Calculated properties

hybrid DFT (HSE06) run on ordered Sr₀.₇₅Ca₀.₂₅ZrO₃ (space group Pm, #6) (remark: doubtful: it includes the strain energy of another functional's geometry) finished: excess enthalpy over a mechanical mixture of Pnma SrZrO₃ and Pnma CaZrO₃ = 6.562 meV/atom